DFT results

OH-terminated amorphous HfO2 (6.7 OH nm⁻²), reaction O-H* + HfCpCl3 → O-HfCl3* + CpH (HfCpCl3 = trichloro(cyclopentadienyl)hafnium) at a full inhibitor layer of butanethiol (bound by BuSH + OH* → C4H9S* + H2O; 3.3 per nm²), A = 1.19 nm² per cell by HSE06-D3(BJ)//r²SCAN+rVV10 (remark: not checked against measurements; an unconfirmed saddle; one patch of a glass that a learned potential made) → transition-state energy (relative to the separated reactants) 0.80 eV, activation barrier (from the adsorbed state) 2.30 eV, shift of the transition-state energy by the inhibitor (inhibited less uninhibited surface, each at its best site) 2.10 eV